Calculated properties

Sr2As(110) surface [I4/mmm, #139] was studied in r²SCAN, where its γ_surf equals 0.35 J/m^2. The (100) surface of Pb4Zr3TiO12 [Pm] was studied in r²SCAN (remark: may be polar), where its γ_surf equals 1.06 J/m^2. The (010) surface of La3CuO [Cmcm] was studied in r²SCAN, where its γ_surf equals 0.64 J/m^2. Within r²SCAN, IrAl2(112) surface [Pnma, #62] is found to have a γ_surf of 1.78 J/m^2. Sc2CdGe2(110) surface [P4/mbm, #127] was studied in r²SCAN, where its γ_surf equals 1.22 J/m^2. Within r²SCAN, the (311) surface of Pt7Ag [Fm-3m] is found to have a γ_surf of 1.88 J/m^2. Within r2SCAN+rVV10, NaSnN(0001) surface [P63mc, #186] (remark: may be polar) is found to have a γ_surf of 0.90 J/m^2. Within r2SCAN+rVV10, CuCdAlTe3(11-2) surface [Cm, #8] is found to have a γ_surf of 0.51 J/m^2. Within r2SCAN+rVV10, Ag2MgTe2(01-11) surface [P-3m1, #164] is found to have a γ_surf of 0.56 J/m^2. Within r²SCAN, WNiSi(012) surface [Pnma, #62] (spin-paired calculation) is found to have a γ_surf of 2.45 J/m^2. Sc2O2S(10-10) surface [P63/mmc, #194] was studied in r2SCAN+rVV10, where its γ_surf equals 1.13 J/m^2. Within r²SCAN, L21 Ru2FeSn(110) surface is found to have a γ_surf of 2.02 J/m^2. Within r²SCAN, Hf4Zn2O(31-1) surface [C2/m, #12] is found to have a γ_surf of 1.79 J/m^2. Hf4NiGa(332) surface [P4/mcc, #124] was studied in r²SCAN, where its γ_surf equals 2.03 J/m^2. Within RPBE, the (110) surface of Pd16S7 [I-43m] is found to have a γ_surf of 0.67 J/m^2. Within r²SCAN, Zr5N2(001) surface [C2/c, #15] is found to have a γ_surf of 2.21 J/m^2. Within r²SCAN, beta-W(221) surface is found to have a γ_surf of 3.92 J/m^2. In experiments on W (Im-3m), the mean surface energy is 2.9 J/m² (crystal-vapour). Ca3Pd2Cu(001) surface [Pnma, #62] was studied in r²SCAN, where its γ_surf equals 0.75 J/m^2. Within r2SCAN+rVV10, the (111) surface of Cs2AgBiCl6 double perovskite [Fm-3m] (remark: may be polar) is found to have a γ_surf of 0.45 J/m^2. MnAm2N3(001) surface [Immm, #71] was studied in r²SCAN, where its γ_surf equals 1.25 J/m^2. Ti9O2N4(01-14) surface [P-3c1, #165] was studied in r²SCAN, where its γ_surf equals 2.31 J/m^2. 211 MAX phase V2AlC(10-11) surface was studied in r²SCAN, where its γ_surf equals 2.53 J/m^2. Within r2SCAN+rVV10, TlSeS2(10-1) surface [P1, #1] is found to have a γ_surf of 0.23 J/m^2. Ba3Ag4Sn4(121) surface [Immm, #71] was studied in r²SCAN, where its γ_surf equals 0.58 J/m^2.